Computed values

Within HSE06, a (110)-oriented Co3MnB2 surface (Fmm2, #42) (t_film = 5.4 Å) is found to have a workfunction of 4.11 eV. a (11-20)-oriented Al4NiCo2 surface (R3m, #160) (t_film = 4.1 Å) was studied in r2SCAN, where its workfunction equals 4.34 eV. The (10-10) surface of RhAl2 (P-62m) (18.4 Å film) was studied in PBEsol, where its workfunction equals 4.65 eV. a (010)-oriented Al4Ni2Ru3Nb surface (Amm2, #38) (t_film = 4.2 Å) was studied in HSE06, where its workfunction equals 4.77 eV.